Calculations on Si1 Te5 Zr4 in C2/m with r2SCAN+rVV10 yield an average Bader charge of Zr of 1.64 e, an average Bader charge of Si of -1.86 e and an average Bader charge of Te of -0.94 e.